| crystal | space group | method | result |
|---|---|---|---|
| tetragonal Ba2 Ga1 In4 Mg3 | No. 115 | r2SCAN meta-GGA | absorption of a small sphere in water (400 to 700 nm) 16 μm²/μm³; absorption of a small sphere in water (700 to 1350 nm) 6.7 μm²/μm³ |
| orthorhombic Ag2 Ba2 O2 Se2 Zn1 | No. 64 | r2SCAN meta-GGA | electrons per atom (filled shells, Ag 4d) 9.9; band centre from the valence band top (filled shells, Ag 4d) -3.62 eV; electrons per atom (filled shells, Ba 5p) 5.9; band centre from the valence band top (filled shells, Ba 5p) -12.04 eV; electrons per atom (filled shells, Zn 3d) 9.9; band centre from the valence band top (filled shells, Zn 3d) -6.20 eV |